First-principles data

Within DFT (PBEsol), Pd₆SbTe₂ in I4mm, No. 107 is found to have a lowest optical-branch frequency at the BZ center (negative for an imaginary mode) of 49.22 cm-1. Within PET-OMAD-S (machine-learned potential), Zr₂MoC₂ in P6̄m2, No. 187 is found to have a lowest optical-branch frequency at the BZ center (negative for an imaginary mode) of -69.60 cm-1. In₂Si in Fm3̄m, No. 225 was studied in r2SCAN meta-GGA, where its lowest optical-branch frequency at the BZ center (negative for an imaginary mode) equals 104.1 cm-1. Within r2SCAN meta-GGA, an atomically thin sheet of indium(II) telluride (InTe) (at the lattice parameters of InSe) is found to have a lowest optical-branch frequency at the BZ center (negative for an imaginary mode) of 33.00 cm-1. Within MACE-MPA-0 (machine-learned potential), In₃Ga₂P₂As₃ in Cm, No. 8 is found to have a lowest optical-branch frequency at the BZ center (negative for an imaginary mode) of 54.08 cm-1. Within PET-OMat-S (machine-learned potential), CrHgO₂ in R3̄m, No. 166 is found to have a lowest optical-branch frequency at the BZ center (negative for an imaginary mode) of 31.29 cm-1. Within SevenNet-l3i5+D3(BJ) (machine-learned potential), mercury dibromide (HgBr₂) in Cmc2₁, No. 36 (at a pressure of 4.5 GPa) is found to have a lowest optical-branch frequency at the BZ center (negative for an imaginary mode) of 27.72 cm-1. Within PET-MAD-S 1.6 (machine-learned potential), Y₂ScAlN₄ in I4̄m2, No. 119 is found to have a lowest optical-branch frequency at the BZ center (negative for an imaginary mode) of -292.2 cm-1. LiNbCoAl in F4̄3m, No. 216 was studied in PET-OMat-S (machine-learned potential), where its lowest optical-branch frequency at the BZ center (negative for an imaginary mode) equals 223.8 cm-1. NbPt₂Al₅ in I4/mmm, No. 139 was studied in HSE06 hybrid DFT, where its lowest optical-branch frequency at the BZ center (negative for an imaginary mode) equals 84.92 cm-1. ScGaMgO₄ in R3m, No. 160 was studied in DFT (PBEsol), where its lowest optical-branch frequency at the BZ center (negative for an imaginary mode) equals 119.4 cm-1, its average ε∞ equals 3.984, its long-wavelength refractive index n∞ averaged over polarisation directions equals 1.996 and its birefringence (ne − no) equals -0.079. Within MACE-MPA-0 (machine-learned potential), SrRu₂Se₆ in P3̄1m, No. 162 is found to have a lowest optical-branch frequency at the BZ center (negative for an imaginary mode) of -33.17 cm-1. RbMgInTe2 in Cmme was studied in PET-MAD-S 1.6 (machine-learned potential), where its lowest optical-branch frequency at the BZ center (negative for an imaginary mode) equals -31.78 cm-1. Within HSE06 hybrid DFT, Fe3As in P63/mmc is found to have a lowest optical-branch frequency at the BZ center (negative for an imaginary mode) of 97.32 cm-1. Mg₃Pt₂Sn₂ in R3̄m, No. 166 was studied in HSE06 hybrid DFT, where its lowest optical-branch frequency at the BZ center (negative for an imaginary mode) equals 48.55 cm-1. Within DFT (PBEsol), Ti₃Ir in Immm, No. 71 is found to have a lowest optical-branch frequency at the BZ center (negative for an imaginary mode) of 148.2 cm-1.